{"formula": "alpha-Al2O3", "sg": "R-3c", "case": "Os on Al's site, charge -2, spin 1/2, about C1 symmetry, nucleus: Al with 6 O at 1.74 to 2.05 Å, 3.53 Å from the atom with the most spin", "xc": "r2SCAN on HSE06 geometries", "remark": "this charge is never the stable one; the isotropic part lacks core polarization", "isotropic hyperfine parameter a for ²⁷Al [MHz]": 9.08, "²⁷Al anisotropic hyperfine constant b (A∥ = a + 2b) [MHz]": 0.83}